With DFT-r2SCAN, we obtain for magnesium diffusing by the vacancy mechanism in Ti₂CN (space group I4₁/amd) (ordered alloy, substitutional on the Ti site, paired with a Ti vacancy) (remark: this method missed its lab check; diffusion in real samples may be far faster) an activation energy of diffusion with equilibrium vacancies, referenced to bulk Ti of 10.05 eV.
With optB86b-vdW on r2SCAN geometries, we obtain for La migration by the vacancy mechanism in TiC (space group Fm-3m) (on Ti's site, paired with a vacancy of Ti, rich limits set by the pure elements or spontaneous vacancies, ignoring other compounds) (remark: the same calculation in r2SCAN missed its lab check; a lower path may be missing; diffusion in real samples may be far faster) a Q with thermal equilibrium vacancies (Ti-rich limit) of 6.91 eV and a Q with thermal equilibrium vacancies (C-rich limit) of 6.04 eV.
Calculations on magnesium diffusing by the vacancy mechanism in Ta₂AlC (space group P6₃/mmc) (substituting for Al, as a complex with a vacant Al site) with DFT-r2SCAN (remark: this method missed its lab check; diffusion in real samples may be far faster) yield an activation energy of diffusion with equilibrium vacancies, referenced to bulk Al of 3.88 eV.
With DFT-r2SCAN, we obtain for calcium diffusing by the vacancy mechanism in NiAl (space group Pm3̄m) (Ca_Ni + V_Ni start, lowest-energy pair with Ca on the Al site, rich limits from the elemental phases or spontaneous vacancy formation, competing phases ignored) (remark: this method missed its lab check; may not be converged with the cell's size; an upper bound; diffusion in real samples may be far faster) a Q with thermal equilibrium vacancies (Ni-rich limit) of 3.69 eV and a Q with thermal equilibrium vacancies (Al-rich limit) of 2.63 eV.